Calculated properties

Within r2SCAN+rVV10, a surface O atom (bonded to Si, and to Mo of the adsorbate; 0.5 Å below the adsorbate-free surface's top heavy atom; one of 2 alike) beside the adsorbed product of the step O-H* + (O)2MoCl3* → (O)3MoCl2* + HCl (earlier: MoCl5 binds at O-H and loses Cl as HCl, then the grafted group loses Cl as HCl to another O-H) on amorphous SiO$_{2}$ with 4.1 OH groups/nm² (at a coverage of 0.69/nm²) (remark: one small patch, and a learned potential made the glass; the surface is metastable, as it has a lower form; the product may have lower forms) is found to have a bond length O-Si of 1.67 Å and a bond length O-Mo (to the adsorbate) of 1.87 Å.